Calculated properties

formula; symmetry; case; experiment; theory; calculated E_gap [eV]
Na2Cd3SnBi4; Cm; spin polarization neglected; -; r2SCAN meta-GGA; 0.00
BaPbTi2O6; P4mm; -; -; HSE06 hybrid DFT; 3.05
NiAs-type magnesium telluride; P63/mmc; -; MgTe (phase not stated): band gap = 3.49 eV; evGW0; 1.93
Na2LiNbS4; I-4; -; -; r2SCAN+rVV10; 2.64